Task: estimate the DFT-r2SCAN result for Sn5C3Ge2 (P3m1).
Answer: atomic volume 20.7 Å3/atom

Task: estimate the DFT-r2SCAN result for Be8HfTa3 (Fmmm).
Answer: Debye temperature (elastic) 567.7 K